DFT results

r²SCAN predicts that one B atom captured by the Os monovacancy in OsAl intermetallic [Pm3̄m, no. 221] (B with 7 Os and 1 Al neighbors, one Al leaving its site to form the antisite Al_Os) (remark: not checked against measurements) has an interstitial B–vacancy binding energy without zero-point correction (positive = attractive) of 0.65 eV and an interstitial B–vacancy binding energy including zero-point energy (positive = attractive) of 0.74 eV.
CCSD(T)//ωB97X-D3(BJ) gives the gas-phase dissociative electron attachment e⁻ + B(O)Me → BMe + O⁻ (remark: not checked against measurements) a thermochemical threshold Eth(0 K) of 7.74 eV.
RPBE//rev-vdW-DF2 gives Rh(CH2CHCHCH2)Cp adsorbed on Rh(111) (remark: the same calculation in rev-vdW-DF2 missed its lab check on binding energies; some starts fell apart, so it may be short-lived) a ΔG_ads (harmonic approximation, 200 °C, 10 Pa) of 0.74 eV, a ΔG_ads (harmonic approximation, 300 °C, 10 Pa) of 1.01 eV and a ΔG_ads (harmonic approximation, 400 °C, 10 Pa) of 1.29 eV.
RPBE//rev-vdW-DF2 gives NH₃* + Br* → NH₂* + HBr* on Si-terminated tetragonal MoSi₂(112) (remark: not checked against measurements) a ΔE_rxn (species adsorbed separately) of 1.22 eV.